When ScOCl (#166) is calculated with HSE06 hybrid DFT, the calculated band gap is 5.16 eV.
We ran GW (G₀W₀@HSE06) on Ta$_2$H$_7$SiAs$_3$O$_{18}$ (#1) (start: HSE06) and found that its calculated band gap is 7.04 eV.
We ran HSE06 hybrid DFT on SnSbSF$_3$ (#1) and found that its calculated band gap is 3.40 eV.
When NbVO5 (Cmcm) is calculated with HSE06 hybrid DFT, the calculated band gap is 2.38 eV.
When WSnO$_4$ (#9) is calculated with HSE06 hybrid DFT, the calculated band gap is 1.71 eV. In experiments on WSnO4 (β, P213), the band gap is 2.7 eV (approximate).
When CoTaO4 (#13) is calculated with DD-r²SCANH with spin-orbit coupling, the calculated band gap is 3.09 eV.
We ran HSE06 hybrid DFT on Cs4BaAs2 (P42/mcm) and found that its calculated band gap is 1.09 eV.
When Cs2LiLaI6 (I4/m) is calculated with G0W0 with spin-orbit coupling, the calculated band gap is 5.25 eV.